Compound & Symmetry & Case & Theory & Remark & Result \\
\hline
AlInBaTe4 & P4/nbm & - & PBEsol & without LO-TO splitting & highest phonon wavenumber at q = 0 (without LO–TO splitting) 312 1/cm \\
ordered Ga0.4Al0.6P0.5Sb0.5 & P1 & point defect v(Sb)^0 (site 3 of 5), 40-atom supercell, referenced to the pure elements & r2SCAN & - & formation enthalpy 3.43 eV \\
Sc6Se5S & C2/m & point defect Sc(Se)^0 (site 2 of 3), 36-atom supercell, referenced to the pure elements & MACE-MPA-0 (machine-learned potential) & - & formation enthalpy 5.22 eV \\
L12 Pd3Fe & - & point defect Sc(Fe), 1 in every 8 substituted & r2SCAN & - & density of electronic states g(E) within roughly 0.4 eV on either side of the Fermi level 0.685 states/eV per atom; spin polarisation of the electronic states near the Fermi level -32.82 %; M_tot per cell 31.25 μ_B; largest atomic spin magnetic moment 3.609 μ_B \\
NiPtTi6Si8 & Pm & point defect Ni(Si)^0 (site 7 of 8), 32 atoms per supercell & LDA & - & density of electronic states g(E) within roughly 0.4 eV on either side of the Fermi level 0.628 states/eV per atom \\
SnAg2Mg & P4/mmm & point defect Pb(Sn), 1 in every 8 substituted & r²SCAN+SOC & doubtful: it includes the strain energy of another functional's geometry & substitution energy E_sub 0.25 eV \\
CuIrLa2Mg4 & Amm2 & point defect v(Mg)^0 (next to 1 Cu, 2 Ir, 5 La and 4 Mg), 24 atoms per supercell & BLYP & - & density of electronic states g(E) within roughly 0.4 eV on either side of the Fermi level 0.666 states/eV per atom \\
(0 0 1) Fe2Ge surface & I4/mmm & 11.6 Å thick layer & r2SCAN & - & average nearest-neighbor distance ⟨d_NN⟩ 2.471 angstrom; distance between the top and bottom atomic planes of the slab 9.976 angstrom; minimum interatomic distance 2.434 angstrom \\
(1 0 0) Nb2TiGe2 surface & P4/mbm & 10.1 Å thick layer & r2SCAN & - & vacuum work function 4.07 eV \\
Ga2CuTi6 & P-62m & - & PET-MAD-S 1.6 (machine-learned potential) & - & bulk modulus K 113 GPa \\
ordered Mg0.25Zn0.75S0.875Se0.125 & Pm & point defect As(S) (site 1 of 7), 1 in every 14 substituted & PBEsol & - & substitution energy E_sub 2.48 eV \\
Ga2InP3 & Pmn2_1 & point defect In(Ga)^0 (site 2 of 2), 24-atom supercell, referenced to the pure elements & PBEsol+D3(BJ) & doubtful: it includes the strain energy of another functional's geometry & formation enthalpy 0.36 eV \\